Calculated properties

monoclinic In2CaI8 (C2/m) by r2SCAN+rVV10 → volume per atom 43.2 Å^3/atom